First-principles data

When C6H8O5 (P2/c, no. 13) (at 4 GPa) is calculated with RS-DDH, the calculated bandgap energy is 4.84 eV.
We ran HSE12s on PbCdSn2Se4 (Imma, no. 74) and found that its calculated bandgap energy is 0.00 eV.
We ran hybrid DFT (HSE06) on Mg2ZnCdO4 (C2/m, no. 12) and found that its calculated bandgap energy is 3.50 eV.
When La2Pt2CuAuZn4 (P-4m2, no. 115) (+1.5% uniaxial strain along [110]) is calculated with DFT-PBEsol, the calculated bandgap energy is 0.00 eV.
In experiments on unstrained Mo3Te4 (hR15, R-3), the band gap is 0 eV (a metal, no gap). When Chevrel-phase Mo3Te4 (+2% uniaxial strain along [0001]) is calculated with TM, the calculated bandgap energy is 0.00 eV.
We ran hybrid DFT (HSE06) on BeMg3S2Se2 (R3m, no. 160) and found that its calculated bandgap energy is 3.55 eV.
We ran DFT (r2SCAN) on PdPt2Si4 (R-3m, no. 166) (-0.8% biaxial strain in the (0001) plane) and found that its calculated bandgap energy is 0.00 eV.
When Ba4Cu2Au (P1, no. 1) (Cm order) is calculated with DFT (r2SCAN), the calculated bandgap energy is 0.00 eV.
When Ga2Al5P4As3 (R3m, no. 160) is calculated with TPSS, the calculated bandgap energy is 1.24 eV.
We ran r2SCAN-L on ScPd6Ge2 (P-62m, no. 189) and found that its calculated bandgap energy is 0.00 eV.
We ran rVV10 on ScI3 (Cmcm, no. 63) and found that its calculated bandgap energy is 1.40 eV.
When V4AlSn (I422, no. 97) (on the lattice of Ta4AlSn) is calculated with hybrid DFT (HSE06), the calculated bandgap energy is 0.00 eV.
Measurements on unstrained CsBi4Te6 (C2/m) find a band gap of 0.08 eV (approximate). We ran HSEsol on CsBi4Te6 (C2/m, no. 12) (+2% biaxial strain in the (100) plane) and found that its calculated bandgap energy is 0.79 eV.
When FeCo8 (I4/mmm, no. 139) (+1.6% uniaxial strain along [100]) is calculated with DFT-PBEsol, the calculated bandgap energy is 0.00 eV.
Experimentally, unstrained SiO2 (amorphous, fused silica) has a band gap of 9.0 eV (298 K). We ran DSH on beta-tridymite SiO2 (P63/mmc) (+3.6% shear strain between [1-100] and [0001]) and found that its calculated bandgap energy is 10.54 eV.
We ran mBJ on Sr4CuAuSb2 (P4/mmm, no. 123) (on the lattice of Sr4CuAuBi2) and found that its calculated bandgap energy is 0.31 eV.
When GaBSi4P2 (I-4, no. 82) is calculated with hybrid DFT (HSE06), the calculated bandgap energy is 0.88 eV.
When Ti2VS4Te2 (P3m1, no. 156) (on the lattice of W2VS4Te2) is calculated with r2SCAN+D3(BJ), the calculated bandgap energy is 0.00 eV.
When Mn5CoNi (R3m) is calculated with hybrid DFT (HSE06), the calculated bandgap energy is 0.00 eV.
When Pd2AuTe6 (P-31m, no. 162) is calculated with HISS+SOC, the calculated bandgap energy is 0.00 eV.
We ran hybrid DFT (HSE06) on Mg2SeS (P-4m2, no. 115) (-1% uniaxial strain along [100]) and found that its calculated bandgap energy is 3.80 eV.
When ZrTi2N (Cmmm, no. 65) is calculated with hybrid DFT (HSE06), the calculated bandgap energy is 0.00 eV.
We ran GW (G0W0@PBE) on AlGaN2 (P3m1) (-2.4% uniaxial strain along [0001]) and found that its calculated bandgap energy is 4.41 eV.
When CrNiF6 (R-3, no. 148) (-3% biaxial strain in the (0001) plane, other dimensions held) is calculated with hybrid DFT (HSE06), the calculated bandgap energy is 2.65 eV.
We ran DFT (LDA) on Ca3Ag2Al (P4/mmm) and found that its calculated bandgap energy is 0.00 eV.
We ran hybrid DFT (HSE06) on YNi2B2 (Fddd, no. 70) and found that its calculated bandgap energy is 0.00 eV.
When C5FeSe5 (C2/c) is calculated with HISS, the calculated bandgap energy is 2.44 eV.
Experiment gives unstrained TiS2 (C6 (CdI2 type), P-3m1) an optical gap of 0.7 eV (298 K, near-stoichiometric, slightly Ti-rich). We ran ωB97X on spinel TiS2 (-1.6% uniaxial strain along [001]) and found that its calculated bandgap energy is 4.21 eV.
When W2Pb2S5Se3 (P3m1) is calculated with hybrid DFT (HSE06), the calculated bandgap energy is 0.00 eV.
When C9H10P2 (P21, no. 4) is calculated with HSE06+D3, the calculated bandgap energy is 4.09 eV.
We ran GW (G0W0@r2SCAN) on K2LiAg3V2O8 (P-4) and found that its calculated bandgap energy is 3.45 eV.
When BaSr5Au4Zn4As8 (C2/m, no. 12) (at 2 GPa) is calculated with DFT (r2SCAN), the calculated bandgap energy is 0.00 eV.